First-principles data

NdAlO3 (R-3c)
functional: DFT (r2SCAN)
rms displacement along one axis at 298 K (Nd): 0.063 Å
rms displacement along one axis at 298 K (Al): 0.054 Å
rms displacement along one axis at 298 K (O): 0.073 Å

InGaF6 (R-3)
functional: DFT (r2SCAN)
rms displacement along one axis at 298 K (In): 0.083 Å
rms displacement along one axis at 298 K (Ga): 0.082 Å
rms displacement along one axis at 298 K (F): 0.113 Å